Calculated properties

When Mg<sub>2</sub>Zn<sub>3</sub>S<sub>5</sub> [I-4m2] is calculated with r2SCAN, the theoretical density is 3.237 g/cm^3, the average nearest-neighbor distance ⟨d<sub>NN</sub>⟩ is 2.365 Å, the cell parameter a is 3.882 Å, the unit-cell edge length c is 27.58 Å and the average of the 4 shortest interatomic distances from the S site is 2.382 Å.